formula, case, method, remark, result
a-In–Ga–Zn–O with cation ratio In:Ga:Zn = 3:1:1, "O atom (bonded to 3 In and 1 Ga at 1.91 to 2.46 Å), undefected host, quenched structure no. 5", r²SCAN with semicore states, such values missed their lab check; a learned potential made the glass, ¹⁷O quadrupolar coupling constant C_Q 3.65 MHz
c-BN, "magnesium-carbon pair (Mg_B–C_N), charge -1, spin 1/2, about C3v symmetry, nucleus: B with 4 N at 1.56 to 1.57 Å, 2.71 Å from the atom with the most spin, mean of 3 alike", PBEsol on HSE06 geometries, -, ¹¹B Fermi contact term A_iso -0.04 MHz; ¹¹B anisotropic hyperfine constant b (A∥ = a + 2b) 1.02 MHz; ¹¹B nuclear quadrupole coupling eQV_zz/h 0.06 MHz; site spin magnetisation (Voronoi-cell integration) 0.000 electrons
thermal atomic layer deposition of Cu on Cu(111) using [CuI]3 and H2, "doses: 10 Pa for 2 s then 100 Pa for 10 s, with 5 s purges", a mean-field microkinetic model on rev-vdW-DF2 (worse than guessing on published processes), "this model missed its lab check; growth may be false or begin too cold, as the functionals may put it too far downhill; self-limited growth", net Cu atom uptake per ALD cycle at 300 °C 0.56 atoms/nm²
H interstitial in amorphous In-Sn-Zn-O (In:Sn:Zn = 1:1:1), mean over O sites coordinated by 1 Sn and 2 Zn, r2SCAN meta-GGA, a learned potential made the glass; not checked against measurements, "energy relative to the mean O site, charge state +1 -0.40 eV"
AlN, "aluminum-on-nitrogen antisite defect, charge +4, atom: N with 5 Al at 1.93 to 2.07 Å, 2.1 Å from the defect", HSE06 ΔSCF on r²SCAN geometries, "such values missed their lab check; metastable, as the same atoms form a lower defect", N 1s XPS chemical shift relative to the defect-free host 2.67 eV
beta-Ga2O3, "zinc-chlorine pair (Zn_Ga–Cl_O), charge +1, spin 1/2, on the Ga site with 4 O at a mean 1.84 Å and the O site with 3 Ga at a mean 1.91 Å, about C1 symmetry, nucleus: Ga with 4 O at 1.82 to 1.88 Å, 3.12 Å from the atom with the most spin", HSE06 hybrid DFT, the isotropic part lacks core polarization, smallest-magnitude principal value of the ⁶⁹Ga hyperfine tensor -31.0 MHz; intermediate-magnitude principal value of the ⁶⁹Ga hyperfine tensor -32.7 MHz; principal value of A(⁶⁹Ga) with the greatest magnitude -33.6 MHz
germanium impurity at the (11-22)[1-100] symmetric tilt boundary in hexagonal close-packed ruthenium, "solute at the most compressed Ru site of the GB, 1 atom per 0.95 nm²", r2SCAN meta-GGA, this method missed its lab check, segregation energy relative to a substitutional site in bulk Ru (negative = favorable segregation) -0.09 eV
Si interstitial in a-Ni55W45, "seeded in the largest open-volume sites and relaxed, site-averaged", r2SCAN meta-GGA, not checked against measurements; a learned potential made the glass, "solution energy referenced to bulk Si -1.07 eV; dissolution energy at the saddle point of the lowest-barrier hop, relative to bulk Si 0.48 eV"
interstitial O near the interface of amorphous ZrO2 on amorphous Al2O3, "0.9 Å into the amorphous Al2O3 from interface 1, bonded to 2 Al + 1 Zr at charge +2, bonded to 3 Al at charge -2", TASK, one site in one model; the defect moves or rebonds away from this site; the same calculation in HSE06 missed its lab check, "ε(+2/0) − E_VBM, a-ZrO2 0.52 eV"
homogeneous gas-phase silylation step Ta(CH3O)5 + Si2H6 → Ta(CH3O)4(SiH3) + SiH3OCH3, -, PBE0-D3(BJ)//ωB97X-D3(BJ), not checked against measurements, enthalpy of the singlet transition state relative to the separated reactants at 298 K 73.7 kJ/mol
NH2 on the fluorinated α-Al2O3 (1-102) face with 8.2 on-top F and 8.2 bridging F per square nanometre, "adsorbed without dissociation, 0.82/nm²", rev-vdW-DF2//r²SCAN+rVV10, "not checked against measurements; the surface is metastable, as it has a lower form; a bond of the surface opens", binding energy to the surface (negative if bound) -1.94 eV
Fe interstitial in a-Al2O3, "net charge +2, Fermi energy at midgap, cell average over ground-state sites", PBEsol on r²SCAN geometries, not checked against measurements; a learned potential made the glass; the glass settled further in some cells, solution energy referenced to bulk Fe 1.74 eV; insertion energy relative to an isolated Fe atom -3.92 eV
SiO2 on Si(111), Si atom (bonded to 2 O at 1.65 to 1.66 Å and 1 Si at 2.36 Å; 0.0 Å from the defect's centre; 1.4 Å into the amorphous SiO2 from the interface) at a Si dangling bond (backed by two O and one Si) (charge 0; spin moment 1 μB; 1.4 Å into the amorphous SiO2 from the interface) in a stack, HSE06 hybrid DFT, one small model of the interface, Si IAO charge (ground state) 0.99 e
H-terminated GaN(0001) apart from the reaction site, "reaction NH3(g) + CH3* → NH2* + CH4(g) (exchange with a surface group; the molecule's H atom bonds to the surface group's C atom, and the rest of the molecule stays on the surface) at a surface Al atom next to Ga, 0.75 ML H coverage, H on an adjacent Ga, 1.05 nm² surface cell", HSE06-D3(BJ)//r²SCAN+rVV10, not checked against measurements, "pre-reaction adsorption energy, negative when bound -1.99 eV; energy of the separated products relative to the separated reactants -1.04 eV; energy change from separated reactants to products still adsorbed on the surface -1.37 eV; energy cost of desorbing the gaseous product from the surface 0.33 eV"
bare C54-phase TiSi2(001), "N atom (bonded to 2 C and Sn; one of 2 alike) of intact adsorbed Sn(NMe2)4, θ = 0.64 nm⁻²", RPBE ΔSCF on r²SCAN+rVV10 geometries, "its lab check passed, but had no case like this; the thin slab distorts; the surface is metastable, as it has a lower form; partly dissociated, with a bond stretched by over 18%; at best metastable, as a reacted form is lower", "N 1s binding energy (referenced to the Fermi level, calibrated to one measured line) 397.80 eV"
"dmap release from surface-bound AlH2(dmap) on Al-terminated NiAl(100), with both fragments remaining adsorbed", dmap: 1-dimethylamino-2-propoxide, harmonic transition-state theory on RPBE//rev-vdW-DF2, "only an estimate, as no saddle converged", log₁₀ of the forward rate constant kf (s⁻¹) at 200 °C -2.2; log₁₀ of the forward rate constant kf (s⁻¹) at 300 °C 0.6; log₁₀ of the forward rate constant kf (s⁻¹) at 400 °C 2.5; log10 of the backward rate constant in site⁻¹ s⁻¹ at 300 °C and unit coverages 2.9; log10 of the reaction probability per gas-surface collision at 300 °C -1.4